Computed values

Formula, Space group, Case, measured, Functional, Result
hexagonal close-packed titanium(10-11) surface, -, 15.4 Å slab, Ti (P63/mmc): work function 4.14 eV (contact potential), HISS, WF 3.7 eV
Sc3Ga, P63/mmc, "(10-10) surface, 10.7 Å film", -, HSE06, WF 3.3 eV
Zn4Rh5Mg(110) surface, P4/mmm, 4.2 Å slab, -, HISS, WF 4.7 eV
Pd9Fe2Mg, P4/mmm, -, -, r2SCAN, DOS within ~0.4 eV of E_F 0.693 states/eV per atom; degree of spin polarisation around E_F -27.95 %; maximum local spin moment 3.542 μB
Ta4Se3S3, Pm, -, -, WC, DOS within ~0.4 eV of E_F 0.418 states/eV per atom
FeSr2O3, Immm, -, -, HSE06, total magnetic moment per atom 0.7 μB per atom
brownmillerite barium indate, -, "Cd substitutional on In (6-fold site), site fraction 1/8", -, r2SCAN, unit cell dimension a 16.85 Å; cell parameter along the b axis 6.141 Å; cell length c 5.950 Å; avg. dopant–NN distance (6 neighbors) 2.284 Å; relative change in mean atomic volume 0.371 %
ZnCd2BeS4(11-20) surface, R3m, 5.8 Å slab, -, vdW-DF2, EA 4.4 eV